DFT results

FeCuP2O6 (R3) was studied in PBEsol, where its formation energy equals -1.34 eV per atom.

Within HSE06, NiRuAl₃ (#107) (remark: doubtful: it includes the strain energy of another functional's geometry) is found to have an energy relative to the Cmmm order of -64.99 meV/atom.

La₂PbI₂ (#166) was studied in PET-OMat-S+D3(BJ) (machine-learned potential), where its volume equals 39.4 Å³ per atom.

TaMo₂Te₆ (#12) was studied in HSE06 (remark: doubtful: it includes the strain energy of another functional's geometry), where its formation energy equals -0.31 eV per atom.